Computed values

Task: estimate the transition-state theory on r2SCAN+rVV10 (no better than guessing on published processes) result for the initial uptake of pentakis(dimethylamido)tantalum after the inhibitor (dimethylamino)trimethylsilane (100 Pa; a layer with a one-molecule gap in each cell wherever it stays) on pristine Cu(111) compared to a-SiO2 with a surface OH density of 4.1 per nm² (precursor partial pressure 10 Pa) (remark: this method missed its lab check on sticking probabilities; first steps on ideal surfaces, not a film's selectivity; one patch of a glass that a learned potential made; the slab has a lower form; this approach missed its lab check on selectivity; uptake on Cu(111) may be too high; uptake on SiO2 may be too high).
Answer: log10 of the uptake rate on Cu(111) over that on SiO2 (150 °C) 9.2 and log10 of the uptake rate on Cu(111) over that on SiO2 (250 °C) 9.0